Task: estimate the r²SCAN result for Ba9Sc2Si6O24 (space group R-3).
Answer: average QTAIM atomic volume of Ba 23.4 Å^3, average QTAIM atomic volume of Sc 8.3 Å^3, average QTAIM atomic volume of Si 2.8 Å^3 and average QTAIM atomic volume of O 15.6 Å^3

Task: estimate the r²SCAN result for Mg2IrAg (space group P4/mmm).
Answer: average QTAIM atomic volume of Mg 5.3 Å^3, average QTAIM atomic volume of Ir 29.8 Å^3 and average QTAIM atomic volume of Ag 23.4 Å^3